Simulation summary

formula & space group & system & functional & QTAIM (Bader) net atomic charge of Y at the saddle point [e] & m_Y at the TS [Bohr magnetons] & defect relaxation volume in the saddle-point configuration [Å3] & closest Y-Ir contact in the saddle-point configuration [Å] \\
\hline
IrAl & Pm-3m & vacancy-mediated migration of Y, on Al's site, paired with a vacancy of Al & r2SCAN & 1.65 & 0 & 11.5 & 2.52 \\